{"formula": "tetragonal intermetallic CrPd6Cu", "sg": "P4/mmm, No. 123", "xc": "r2SCAN meta-GGA", "normalized volume derivative of the magnetic moment, (V/M)(dM/dV)": 0.66, "incompressibility K [GPa]": 172}
{"formula": "orthorhombic strontium silver iron oxide Sr3AgFe2O8", "sg": "Pmm2, No. 25", "xc": "r2SCAN+U", "normalized volume derivative of the magnetic moment, (V/M)(dM/dV)": 0.32, "incompressibility K [GPa]": 132}
{"formula": "monoclinic CoSrSbO5", "sg": "C2/c, No. 15", "xc": "r2SCAN+U", "normalized volume derivative of the magnetic moment, (V/M)(dM/dV)": 0.02, "incompressibility K [GPa]": 105}
{"formula": "tetragonal lanthanum iron iridium silicide LaFeIrSi2", "sg": "I-4m2, No. 119", "xc": "r2SCAN meta-GGA", "normalized volume derivative of the magnetic moment, (V/M)(dM/dV)": 4.34, "incompressibility K [GPa]": 114}
{"formula": "tetragonal intermetallic Ni4Pd5", "sg": "I4/mmm, No. 139", "xc": "r2SCAN meta-GGA", "normalized volume derivative of the magnetic moment, (V/M)(dM/dV)": 0.58, "incompressibility K [GPa]": 181}
{"formula": "orthorhombic intermetallic YNi4Cu", "sg": "Cmmm, No. 65", "xc": "r2SCAN meta-GGA", "normalized volume derivative of the magnetic moment, (V/M)(dM/dV)": 3.32, "incompressibility K [GPa]": 155}
{"formula": "orthorhombic intermetallic Y4In3Ga", "sg": "Pmm2, No. 25", "xc": "r2SCAN meta-GGA", "normalized volume derivative of the magnetic moment, (V/M)(dM/dV)": -0.53, "incompressibility K [GPa]": 63.4}
{"formula": "rhombohedral intermetallic TiNb3Fe8", "sg": "R3m, No. 160", "xc": "r2SCAN meta-GGA", "normalized volume derivative of the magnetic moment, (V/M)(dM/dV)": 1.27, "incompressibility K [GPa]": 167}
{"formula": "tetragonal intermetallic ZrTi2Ag", "sg": "P4/mmm, No. 123", "xc": "r2SCAN meta-GGA", "normalized volume derivative of the magnetic moment, (V/M)(dM/dV)": 11.3, "incompressibility K [GPa]": 88.8}
{"formula": "tetragonal Ti2Bi2Sr2OF2", "sg": "I4/mmm, No. 139", "xc": "r2SCAN meta-GGA", "normalized volume derivative of the magnetic moment, (V/M)(dM/dV)": 1.34, "incompressibility K [GPa]": 64.4}
{"formula": "Ca5Sn3H", "sg": "I4/mcm", "xc": "r2SCAN meta-GGA", "normalized volume derivative of the magnetic moment, (V/M)(dM/dV)": 2.77, "incompressibility K [GPa]": 39.1}
{"formula": "orthorhombic intermetallic Ti3CuGa2", "sg": "Cmmm, No. 65", "xc": "r2SCAN meta-GGA", "normalized volume derivative of the magnetic moment, (V/M)(dM/dV)": 0.86, "incompressibility K [GPa]": 126}
{"formula": "orthorhombic intermetallic HfZrCo2Zn", "sg": "Imm2, No. 44", "xc": "r2SCAN meta-GGA", "normalized volume derivative of the magnetic moment, (V/M)(dM/dV)": 2.43, "incompressibility K [GPa]": 147}
{"formula": "orthorhombic copper fluoride Cu2F3", "sg": "Imm2, No. 44", "xc": "r2SCAN meta-GGA", "normalized volume derivative of the magnetic moment, (V/M)(dM/dV)": 0.14, "incompressibility K [GPa]": 36.8}
{"formula": "Sc5Ge2Te2", "sg": "Cmce", "xc": "r2SCAN meta-GGA", "normalized volume derivative of the magnetic moment, (V/M)(dM/dV)": 2.97, "incompressibility K [GPa]": 70.7}
{"formula": "orthorhombic calcium lanthanum gallium silicide CaLa3GaSi3", "sg": "Pmm2, No. 25", "xc": "r2SCAN meta-GGA", "normalized volume derivative of the magnetic moment, (V/M)(dM/dV)": 0.21, "incompressibility K [GPa]": 61.9}
{"formula": "TaFeB", "sg": "P-62m", "xc": "r2SCAN meta-GGA", "normalized volume derivative of the magnetic moment, (V/M)(dM/dV)": 3.36, "incompressibility K [GPa]": 262}
{"formula": "Ni4Rh3Ir", "sg": "C2/m", "xc": "r2SCAN meta-GGA", "normalized volume derivative of the magnetic moment, (V/M)(dM/dV)": 2.12, "incompressibility K [GPa]": 230}
{"formula": "tetragonal intermetallic TiTa5Nb4", "sg": "P4/mmm, No. 123", "xc": "r2SCAN meta-GGA", "normalized volume derivative of the magnetic moment, (V/M)(dM/dV)": 4.54, "incompressibility K [GPa]": 175}
{"formula": "tetragonal intermetallic NbMnRh2", "sg": "P4/mmm, No. 123", "xc": "r2SCAN meta-GGA", "normalized volume derivative of the magnetic moment, (V/M)(dM/dV)": 0.73, "incompressibility K [GPa]": 207}
{"formula": "tetragonal barium palladium fluoride BaPd2F11", "sg": "I4/mcm, No. 140", "xc": "r2SCAN meta-GGA", "normalized volume derivative of the magnetic moment, (V/M)(dM/dV)": 0.00, "incompressibility K [GPa]": 39.3}
{"formula": "hexagonal erbium iron germanide ErFe6Ge6", "sg": "P6/mmm, No. 191", "xc": "r2SCAN meta-GGA", "remark": "4f moments left out", "normalized volume derivative of the magnetic moment, (V/M)(dM/dV)": 0.87, "incompressibility K [GPa]": 129}
{"formula": "Sr3Ni4Ir2", "sg": "C2/m", "xc": "r2SCAN meta-GGA", "normalized volume derivative of the magnetic moment, (V/M)(dM/dV)": 5.40, "incompressibility K [GPa]": 70.7}
{"formula": "Mo2CrB2", "sg": "P4/mbm", "xc": "r2SCAN meta-GGA", "normalized volume derivative of the magnetic moment, (V/M)(dM/dV)": 7.05, "incompressibility K [GPa]": 288}
{"formula": "Mn2Ir", "sg": "Pnma", "xc": "r2SCAN meta-GGA", "normalized volume derivative of the magnetic moment, (V/M)(dM/dV)": 0.80, "incompressibility K [GPa]": 156}
{"formula": "orthorhombic intermetallic VCoRuPt", "sg": "Pmmm, No. 47", "xc": "r2SCAN meta-GGA", "normalized volume derivative of the magnetic moment, (V/M)(dM/dV)": 3.09, "incompressibility K [GPa]": 216}
{"formula": "Ba3SmIr2O9", "sg": "P63/mmc", "xc": "r2SCAN meta-GGA", "remark": "4f moments left out", "normalized volume derivative of the magnetic moment, (V/M)(dM/dV)": 0.52, "incompressibility K [GPa]": 131}
{"formula": "rhombohedral intermetallic Co2Ir3", "sg": "R-3m, No. 166", "xc": "r2SCAN meta-GGA", "normalized volume derivative of the magnetic moment, (V/M)(dM/dV)": 1.16, "incompressibility K [GPa]": 297}
{"formula": "tetragonal chromium manganese tin nitride CrMn6SnN2", "sg": "P4/mmm, No. 123", "xc": "r2SCAN meta-GGA", "normalized volume derivative of the magnetic moment, (V/M)(dM/dV)": 0.78, "incompressibility K [GPa]": 105}
{"formula": "tetragonal intermetallic V2Ga3", "sg": "P4/m, No. 83", "xc": "r2SCAN meta-GGA", "normalized volume derivative of the magnetic moment, (V/M)(dM/dV)": 3.29, "incompressibility K [GPa]": 123}
{"formula": "tetragonal zirconium vanadium antimonide ZrVSb", "sg": "I4/mmm, No. 139", "xc": "r2SCAN meta-GGA", "normalized volume derivative of the magnetic moment, (V/M)(dM/dV)": 2.89, "incompressibility K [GPa]": 115}
{"formula": "orthorhombic intermetallic Sc3HfCo4", "sg": "Pmmm, No. 47", "xc": "r2SCAN meta-GGA", "normalized volume derivative of the magnetic moment, (V/M)(dM/dV)": 1.93, "incompressibility K [GPa]": 116}